DFT results

The (100) surface of Sr<sub>2</sub>ZnAsN [P2<sub>1</sub>/m] (SrN termination above Sr, from the bulk band edges) was studied in r2SCAN, where its conduction band minimum below the vacuum level equals 1.1 eV.
Within r2SCAN, the (100) surface of SrLaRh<sub>4</sub> [F-43m] (a half layer of Sr termination above 2 Rh) is found to have an electron work function of 3.0 eV.
Within DD-RSH-CAM, a lanthanum substitutional on strontium in BaSr<sub>3</sub>O<sub>4</sub> [Cmmm] (site 2b at 0.5 0 0) is found to have a (0/+) thermodynamic transition level above the valence band edge of 5.63 eV and a donor ionization energy (0/+) of 0.01 eV.
Within r2SCAN, the (111) surface of MgCu4In [F-43m] (ending in 3 Cu over Mg) is found to have an electron work function of 4.5 eV.
Within r2SCAN, the (101) surface of Ba<sub>2</sub>PdGa<sub>10</sub> [I4/mmm] (a half layer of Ba termination above Ga and Pd and, on the other side, a half layer of Ba termination above Ga and Ga) is found to have a γ<sub>avg</sub> of 0.83 J/m² and a mean surface stress (f<sub>xx</sub> + f<sub>yy</sub>)/2 (tension positive) of 1.2 N/m.
The sulfur vacancy in Na<sub>2</sub>Ba<sub>2</sub>UO<sub>2</sub>S<sub>4</sub> [P-1] (site 2i at 0.32 0.66 0.82, in the growth that favours it most) was studied in r2SCAN with HSE06 band edges (remark: further charges may be stable), where its E<sub>form</sub> at the VBM (q = +2) equals -1.20 eV and its E<sub>form</sub> at the VBM (q = +1) equals -0.28 eV.
Within r2SCAN+rVV10 with HSE06 band edges, a phosphorus interstitial defect in hexagonal BN is found to have a (2-/-) thermodynamic transition level above the valence band edge of 4.95 eV and a (2-/-) thermodynamic transition level below the conduction band edge of 0.57 eV.
Within r2SCAN+rVV10, CuSeO<sub>3</sub> [C2/m] is found to have an E above hull of 20 meV/atom, a cohesive energy of 3.89 eV atom⁻¹ and a ρ of 4.60 g/cm³.
The complex formed by a fluorine substitutional on oxygen and a germanium substitutional on aluminum in sapphire (Al<sub>2</sub>O<sub>3</sub>) was studied in r2SCAN (remark: some electrons of F_O–Ge_Al(-3) may be the host's own), where its (3-/0) thermodynamic transition level above the valence band edge equals 6.57 eV.
N on S's site in RbLiHfS3 [Cmcm] (site 8f at 0 0.38 0.54, in the growth that favours it most) was studied in r2SCAN with HSE06 band edges, where its E<sub>form</sub> at the VBM (q = +2) equals 0.72 eV, its E<sub>form</sub> at the VBM (q = +1) equals 1.18 eV and its E<sub>form</sub> at the VBM (q = -1) equals 2.78 eV.
The (100) surface of L10 MnPd [P4/mmm] (ending in Pd over Mn and, on the other side, ending in Mn over Pd) was studied in r2SCAN, where its γ<sub>avg</sub> equals 1.92 J/m² and its mean surface stress (f<sub>xx</sub> + f<sub>yy</sub>)/2 (tension positive) equals 1.1 N/m.
The (021) surface of CsAgBr<sub>2</sub> [Cmcm] (Br termination above Ag, from the bulk band edges) was studied in r2SCAN+rVV10, where its conduction band minimum below the vacuum level equals 4.2 eV.